formula  symmetry  case  theory  remark  result  lab value
Hg2GeTe4  I-4  -3% biaxial strain in the (100) plane  GAM  -  energy relative to the unstrained cell 6.844 meV/atom; mean in-plane stress, positive in tension -0.967 GPa  -
V3In  Cmcm  -  HISS+SOC  -  volume 15.0 Å³/atom  -
Rb2ZnF2I2  I4/mmm  -  SevenNet-0 (machine-learned potential)  -  bulk modulus 13 GPa  -
Ta7NbC4  #6  -  hybrid DFT (HSE06)  -  formation energy -0.77 eV/atom  -
TaVMo  #74  shear strain of +3.6% between the [010] and [001] directions  DFT (r2SCAN)  -  mean distance to the nearest neighbour 2.681 Å; shortest distance from Mo to its first shell of neighbours 2.531 Å; longest distance from Mo to its first shell of neighbours 2.596 Å  -
TaGe  #198  -  hybrid DFT (HSE06)  -  theoretical band gap 0.00 eV  -
GaAl4AsSb4  #44  -  PET-OMAD-S (machine-learned potential)  -  volume 27.7 Å³/atom  -
Nb2Al  #139  -  DFT (r2SCAN)  -  elastic Debye temperature 346.8 K  -
VAu  #123  -  DFT (LDA)  not the ground state; doubtful; without LO-TO splitting  highest zone-center phonon frequency 240 cm-1  -
ScAgLiAl  F-43m  -  MACE-MPA-0 (machine-learned potential)  -  volume 17.2 Å³/atom  -
Sc4AlInSi4  P4/m  +6.75% shear strain between [110] and [001]  PET-MAD-S 1.6 (machine-learned potential)  -  energy relative to the unstrained cell 17.43 meV/atom; shear stress 4.633 GPa  -
Sr2ZnH6  I4/mmm  -  TPSS  doubtful: it includes the strain energy of another functional's geometry  formation energy -0.41 eV/atom  -
Mn2Au3  #139  +2% isotropic strain within the (001) plane  DFT (LDA)  -  density of states within about 0.2 eV of the Fermi level 0.494 states/eV per atom; spin polarisation near the Fermi level -32.74 %; largest spin moment on one atom 3.591 μB; energy relative to the unstrained cell 6.121 meV/atom; mean in-plane stress, positive in tension 3.398 GPa  -
Cd3ZnS2Te2  #160  -  DFT (r2SCAN)  -  formation energy -0.67 eV/atom  -
Hg2CdSTe2  #119  -  DFT (r2SCAN)  -  formation energy -0.32 eV/atom  -
uranium trioxide  #191  -  DFT-PBEsol  -  formation energy -2.98 eV/atom  UO3 (monoclinic): formation enthalpy -3.174 eV/atom (298 K)
Lu3C2  #164  -  DFT-PBEsol  -  density of states within about 0.2 eV of the Fermi level 0.556 states/eV per atom; shear modulus (Hill average) 35.87 GPa; Young's modulus (Hill average) 90.25 GPa; elastic constant C11 188.9 GPa; elastic constant C12 47.85 GPa; elastic constant C13 16.10 GPa  -
Y2GeCl2  #166  -  DFT (LDA)  -  formation energy -1.83 eV/atom  -
TaRh  #129  -  DFT (r2SCAN)  -  lattice constant a 3.266 Å; lattice constant c 6.030 Å; density 14.66 g/cm³; mean distance to the nearest neighbour 2.620 Å  -
MgNbRuAl  #216  -  N12  -  lowest optical phonon at the zone centre (negative if imaginary) 168.3 cm⁻¹; birefringence (extraordinary less ordinary index) 0.000  -
Cr4Mg2CAs  #164  -  DFT-PBEsol  -  volume 13.1 Å³/atom  -
Sc2GeSe4  #2  -  hybrid DFT (HSE06)  -  density 4.674 g/cm³; mean distance to the nearest neighbour 2.645 Å; lattice constant a 7.350 Å; lattice constant b 7.547 Å; lattice constant c 7.797 Å  -
SrFeCr2O8  P-3m1  +2% uniaxial strain along [11-20], other dimensions held  PET-OMat-S (machine-learned potential)  -  energy relative to the unstrained cell 1.935 meV/atom; uniaxial stress, positive in tension 1.998 GPa  -
Pt3Co2  #65  -  DFT-PBEsol  -  density 17.37 g/cm³; mean distance to the nearest neighbour 2.492 Å; lattice constant a 3.988 Å; lattice constant b 12.58 Å; lattice constant c 2.680 Å; mean distance from the Pt site to its first shell of neighbours 2.730 Å  -
TaMnPt2  #139  -  PET-OMat-S (machine-learned potential)  -  elastic constant C44 130.8 GPa; Poisson's ratio (Hill average) 0.271; longitudinal speed of sound in a polycrystal 4.488 km/s; transverse speed of sound in a polycrystal 2.515 km/s; elastic Debye temperature 336.0 K  -
MgAuBi  #194  -  DFT (r2SCAN)  -  density of states within about 0.2 eV of the Fermi level 0.429 states/eV per atom  -
chlorogermane  #36  -  DFT (LDA)  -  mean electron effective mass 0.55 m_e  -
MgIn4Sb4S  #160  -  DFT-PBEsol  -  theoretical band gap 0.00 eV  -
Au4InSb3  #65  -  DFT (r2SCAN)  -  lattice constant a 8.078 Å; lattice constant b 11.35 Å; lattice constant c 4.018 Å; density 11.43 g/cm³; mean distance to the nearest neighbour 2.836 Å; shortest distance from Au to its first shell of neighbours 2.828 Å  -
Ta3Co  #63  -  DFT-PBEsol  -  volume 15.8 Å³/atom  -
CSi7  P-4m2  +3% uniaxial strain along [110]  DFT-PBEsol  -  volume 17.5 Å³/atom  -
B2 TiPd  #221  pressure: 7.5 GPa  SCAN  -  theoretical band gap 0.00 eV  -